First-principles data

compound	system	method	result
TS for the homogeneous vapor-phase exchange of ligands that converts WF6 and GeH4 into WHF5 and GeH3F	singlet PES	ωB97X-D3(BJ)	W···F separation in the bond undergoing cleavage 2.06 Å; MBO of the breaking W–F bond 0.56; Ge···H separation in the bond undergoing cleavage 1.79 Å; MBO of the breaking Ge–H bond 0.35; length of the forming W–H bond 1.79 Å; MBO(W···H) for the bond being formed 0.57
transition state for the gas-phase protolysis reaction WO(OH)2F2 + H2O → WO(OH)3F + HF	singlet PES	ωB97X-D3(BJ)	W···F separation in the bond undergoing cleavage 2.34 Å; MBO of the breaking W–F bond 0.29; H···O separation in the bond undergoing cleavage 1.24 Å; MBO of the breaking H–O bond 0.46; length of the forming W–O bond 2.08 Å; MBO(W···O) for the bond being formed 0.68
post-reaction complex of the ligand exchange WOF4 + Al(C2H5)3 → WO(C2H5)F3 + Al(C2H5)2F in the gas phase	2S+1 = 1	ωB97X-D3(BJ)	W–F distance (bond broken in the reaction) 2.21 Å; Mayer bond order of the W–F bond broken in the reaction 0.31; Al–C distance (bond broken in the reaction) 3.45 Å; Mayer bond order of the Al–C bond broken in the reaction 0.00; distance between the W and C atoms that become bonded in the reaction 2.12 Å; W-C Mayer bond order (bond formed by the reaction) 1.12